DFT results

diffusion Monte Carlo on cohesion (with LDA's fixed nodes, against r²SCAN) predicts that scheelite-type LiScF$_{4}$ has a correction by diffusion Monte Carlo to the cohesive energy of 0.02 eV per atom. diffusion Monte Carlo on cohesion (with LDA's fixed nodes, against r²SCAN) predicts that BeSiAsP (space group I212121) has a correction by diffusion Monte Carlo to the cohesive energy of -0.12 eV per atom. diffusion Monte Carlo on cohesion (with LDA's fixed nodes, against r²SCAN) gives clinobarylite (BaBe$_{2}$Si$_{2}$O$_{7}$) a correction by diffusion Monte Carlo to the cohesive energy of -0.07 eV per atom. diffusion Monte Carlo on cohesion (with LDA's fixed nodes, against r²SCAN+rVV10) predicts that Al2SiTe (space group I-42d) has a correction by diffusion Monte Carlo to the cohesive energy of -0.12 eV per atom. diffusion Monte Carlo on cohesion (with LDA's fixed nodes, against r²SCAN) gives Na2SrSiS4 (space group I-42m) a correction by diffusion Monte Carlo to the cohesive energy of -0.02 eV per atom. diffusion Monte Carlo on cohesion (with LDA's fixed nodes, against r²SCAN) predicts that Ca$_{3}$Si$_{8}$P$_{14}$ (space group P2$_{1}$/c, monoclinic) has a correction by diffusion Monte Carlo to the cohesive energy of -0.08 eV per atom. diffusion Monte Carlo on cohesion (with LDA's fixed nodes, against r²SCAN) predicts that zinc blende MgTe has a correction by diffusion Monte Carlo to the cohesive energy of 0.04 eV per atom. diffusion Monte Carlo on cohesion (with LDA's fixed nodes, against r²SCAN+rVV10) predicts that SeS$_{7}$ (space group P1, triclinic) has a correction by diffusion Monte Carlo to the cohesive energy of -0.17 eV per atom. diffusion Monte Carlo on cohesion (with LDA's fixed nodes, against r²SCAN) predicts that BaS$_{3}$ (space group P$\bar{4}$2$_{1}$m, tetragonal) has a correction by diffusion Monte Carlo to the cohesive energy of -0.11 eV per atom. diffusion Monte Carlo on cohesion (with LDA's fixed nodes, against r²SCAN+rVV10) predicts that beta-Si$_{3}$N$_{4}$ has a correction by diffusion Monte Carlo to the cohesive energy of -0.06 eV per atom. diffusion Monte Carlo on cohesion (with LDA's fixed nodes, against r²SCAN+rVV10) predicts that SiSeS (space group P2$_{1}$/c, monoclinic) has a correction by diffusion Monte Carlo to the cohesive energy of -0.11 eV per atom. diffusion Monte Carlo on cohesion (with LDA's fixed nodes, against r²SCAN+rVV10) gives Mg(NH$_{3}$)$_{2}$Cl$_{2}$ (space group Imma, orthorhombic) a correction by diffusion Monte Carlo to the cohesive energy of -0.03 eV per atom. diffusion Monte Carlo on cohesion (with LDA's fixed nodes, against r²SCAN) gives RbSc$_{5}$S$_{8}$ (space group C2/m, monoclinic) a correction by diffusion Monte Carlo to the cohesive energy of -0.10 eV per atom. diffusion Monte Carlo on cohesion (with LDA's fixed nodes, against r²SCAN) gives AlSi$_{2}$P (space group I$\bar{4}$2d, tetragonal) a correction by diffusion Monte Carlo to the cohesive energy of -0.04 eV per atom. diffusion Monte Carlo on cohesion (with LDA's fixed nodes, against r²SCAN) gives rock salt CaO a correction by diffusion Monte Carlo to the cohesive energy of -0.15 eV per atom. diffusion Monte Carlo on cohesion (with LDA's fixed nodes, against r²SCAN) predicts that rock salt SrTe has a correction by diffusion Monte Carlo to the cohesive energy of 0.04 eV per atom. diffusion Monte Carlo on cohesion (with LDA's fixed nodes, against r²SCAN+rVV10) gives Rb2Te2 (space group P-62m) a correction by diffusion Monte Carlo to the cohesive energy of -0.03 eV per atom. diffusion Monte Carlo on cohesion (with LDA's fixed nodes, against r²SCAN) gives K$_{2}$LiBO$_{3}$ (space group C2, monoclinic) a correction by diffusion Monte Carlo to the cohesive energy of 0.01 eV per atom. diffusion Monte Carlo on cohesion (with LDA's fixed nodes, against r²SCAN) gives spinel MgAl$_{2}$S$_{4}$ a correction by diffusion Monte Carlo to the cohesive energy of -0.04 eV per atom. diffusion Monte Carlo on cohesion (with LDA's fixed nodes, against r²SCAN+rVV10) predicts that BaAs$_{2}$P (space group C2, monoclinic) has a correction by diffusion Monte Carlo to the cohesive energy of -0.28 eV per atom. diffusion Monte Carlo on cohesion (with LDA's fixed nodes, against r²SCAN) gives Sr$_{2}$SeCl$_{2}$ (space group P$\bar{3}$m1, trigonal) a correction by diffusion Monte Carlo to the cohesive energy of 0.04 eV per atom. diffusion Monte Carlo on cohesion (with LDA's fixed nodes, against r²SCAN) predicts that Y2Te3 (space group Fddd) has a correction by diffusion Monte Carlo to the cohesive energy of 0.21 eV per atom. diffusion Monte Carlo on cohesion (with LDA's fixed nodes, against r²SCAN) predicts that BaBS$_{3}$ (space group P2$_{1}$/c, monoclinic) has a correction by diffusion Monte Carlo to the cohesive energy of -0.10 eV per atom. diffusion Monte Carlo on cohesion (with LDA's fixed nodes, against r²SCAN+rVV10) gives SbI (space group C2/m, monoclinic) a correction by diffusion Monte Carlo to the cohesive energy of -0.19 eV per atom.